Computed values

[DFT (r2SCAN)] Al3NAs2 (space group I-4m2): lowest zone-centre optic mode frequency (negative when imaginary) = 93.41 cm-1
[PBE+D3(BJ)] Ga2TeSe (space group R3m), -2.25% biaxial strain in the (0001) plane, other dimensions held: lowest zone-centre optic mode frequency (negative when imaginary) = 50.05 cm-1